First-principles data

Formula  Symmetry  Case  Functional  Remark  Result
Mo$_3$VS$_7$Te  Pm, No. 6  Br dopant on a S site (site 7 of 7), substituted fraction x = 1/14  optB88-vdW  -  electronic density of states near the Fermi level (within about 0.4 eV) 0.251 states/eV per atom
Mn$_4$Fe$_7$RhSi$_4$  P$\bar{4}$3m, No. 215  -  PBEsol  -  electronic density of states near the Fermi level (within about 0.4 eV) 0.806 states/eV per atom; spin polarisation near the Fermi level 83.11 %; maximum atom-resolved spin moment 2.485 μB
CsCl-type RhIn  Pm-3m  Zr substituting for In, 12.5% Zr  r²SCAN+SOC  -  electronic density of states near the Fermi level (within about 0.4 eV) 0.486 states/eV per atom
CaRh$_2$GaGe  I4mm, No. 107  -  r2SCAN  -  electronic density of states near the Fermi level (within about 0.4 eV) 0.387 states/eV per atom
Ag$_7$Cu  P4/mmm, No. 123  neutral interstitial B atom, 32-atom simulation cell  PBEsol  -  electronic density of states near the Fermi level (within about 0.4 eV) 0.275 states/eV per atom
BaCu$_3$O$_4$  Cmmm, No. 65  -  PBEsol  doubtful: the moment doesn't fit the electron count, so bands are partly filled on this k-mesh  electronic density of states near the Fermi level (within about 0.4 eV) 0.337 states/eV per atom; spin polarisation near the Fermi level 4.13 %; maximum atom-resolved spin moment 0.178 μB
NbTi5O12  C2/m  neutral H interstitial, 36-atom cell  GFN1-xTB (tight binding)  -  electronic density of states near the Fermi level (within about 0.4 eV) 0.579 states/eV per atom
TiPd$_{14}$Sn  P4/mmm, No. 123  neutral Pd vacancy (site 5 of 5), 32-atom simulation cell  r²SCAN+D3(BJ)-ATM  -  electronic density of states near the Fermi level (within about 0.4 eV) 0.884 states/eV per atom
GaSn$_2$Sb  I$\bar{4}$2d, No. 122  Pb dopant on a Ga site, substituted fraction x = 1/8  PBEsol  -  electronic density of states near the Fermi level (within about 0.4 eV) 0.203 states/eV per atom
Zn2Cu3NiSe8  Imm2  -  WC  -  electronic density of states near the Fermi level (within about 0.4 eV) 0.757 states/eV per atom
Sc$_{12}$Ga$_2$AlZn  Imm2, No. 44  -  GAM  -  electronic density of states near the Fermi level (within about 0.4 eV) 1.322 states/eV per atom
Ta$_4$SeS$_{11}$  Pm, No. 6  -  vdW-DF-C09  -  electronic density of states near the Fermi level (within about 0.4 eV) 0.171 states/eV per atom
In$_6$GaN$_2$As$_5$  R3m, No. 160  neutral Ga self-interstitial, 42-atom simulation cell  r2SCAN  -  electronic density of states near the Fermi level (within about 0.4 eV) 0.097 states/eV per atom
ScMo2Al4  I4/mmm  neutral Mo vacancy, 28-atom cell  r2SCAN  -  electronic density of states near the Fermi level (within about 0.4 eV) 0.433 states/eV per atom
Pd$_{13}$Ag$_3$  Amm2, No. 38  Au dopant on a Pd site (site 5 of 7), substituted fraction x = 1/26  r2SCAN  -  electronic density of states near the Fermi level (within about 0.4 eV) 1.293 states/eV per atom
cubic antiperovskite PdCu$_3$N  -  -  PBEsol  -  electronic density of states near the Fermi level (within about 0.4 eV) 0.126 states/eV per atom
TiPd$_9$Al$_2$  P4/mmm, No. 123  neutral Pd-on-Al antisite defect, 48-atom simulation cell  PBEsol  -  electronic density of states near the Fermi level (within about 0.4 eV) 0.727 states/eV per atom
Rh$_2$Ni$_5$Al$_7$  P2/m, No. 10  neutral Al vacancy (site 1 of 4), 28-atom simulation cell  LDA  -  electronic density of states near the Fermi level (within about 0.4 eV) 0.474 states/eV per atom
Ta$_6$C$_3$N  R3, No. 146  Ge dopant on a C site (site 3 of 3), substituted fraction x = 1/12  PBEsol  -  electronic density of states near the Fermi level (within about 0.4 eV) 0.383 states/eV per atom
Mg2VO4  Fd-3m  Pb substituting for V, 1 in 4  PBEsol  -  electronic density of states near the Fermi level (within about 0.4 eV) 0.315 states/eV per atom; spin polarisation near the Fermi level 63.34 %; total spin moment m$_s$ of the cell 1.867 μB; maximum atom-resolved spin moment 0.712 μB
HfCuAl$_5$  P4/mmm, No. 123  neutral Cu-on-Hf antisite defect, 28-atom simulation cell  PBEsol  -  electronic density of states near the Fermi level (within about 0.4 eV) 0.399 states/eV per atom
Ni$_9$Ge$_2$As  P4/mmm, No. 123  -  LDA  -  electronic density of states near the Fermi level (within about 0.4 eV) 0.638 states/eV per atom
La2YRh4Sb3  P-4m2  neutral O interstitial, 30-atom cell  r2SCAN  -  electronic density of states near the Fermi level (within about 0.4 eV) 0.612 states/eV per atom
Hf$_3$Zr$_5$N$_8$  P3m1, No. 156  Ta dopant on a Zr site (site 2 of 5), dopant: Ta, 20%  HSE06  -  electronic density of states near the Fermi level (within about 0.4 eV) 0.200 states/eV per atom
RuFeP$_2$  Pmc2$_1$, No. 26  -  r2SCAN  -  electronic density of states near the Fermi level (within about 0.4 eV) 0.313 states/eV per atom; spin polarisation near the Fermi level -43.64 %; maximum atom-resolved spin moment 0.486 μB
CrPt$_6$Sb  P4/mmm, No. 123  neutral Cr vacancy, 32-atom simulation cell  HISS  -  electronic density of states near the Fermi level (within about 0.4 eV) 0.314 states/eV per atom; spin polarisation near the Fermi level -1.53 %; total spin moment m$_s$ of the cell 16.94 μB; maximum atom-resolved spin moment 3.518 μB
TiRhP  P31m, No. 157  neutral Rh-on-Ti antisite defect, 27-atom simulation cell  SCAN+rVV10  -  electronic density of states near the Fermi level (within about 0.4 eV) 0.592 states/eV per atom
HfTaS2Se2  P3m1  neutral S-on-Se antisite (next to 3 Hf), 24-atom cell  optB86b-vdW  -  electronic density of states near the Fermi level (within about 0.4 eV) 0.353 states/eV per atom
Mo$_3$VSe$_8$  P$\bar{6}$m2, No. 187  -  r2SCAN  doubtful: the average over energy may be far from the value at the Fermi level itself, and can even change the other way  electronic density of states near the Fermi level (within about 0.4 eV) 0.116 states/eV per atom; spin polarisation near the Fermi level -18.62 %
InTe  Fm$\bar{3}$m, No. 225  -  PBEsol  doubtful: the k-mesh, or the interpolation on it, may be too coarse  electronic density of states near the Fermi level (within about 0.4 eV) 0.455 states/eV per atom
BeNi$_2$Si  P4/mmm, No. 123  neutral Ni-on-Si antisite defect, 32-atom simulation cell  r2SCAN  -  electronic density of states near the Fermi level (within about 0.4 eV) 0.474 states/eV per atom
Sn3Ge5  P-4m2  Sb substituting for Ge (next to 2 Ge and 2 Sn), 1 in 20  PBEsol  -  electronic density of states near the Fermi level (within about 0.4 eV) 0.143 states/eV per atom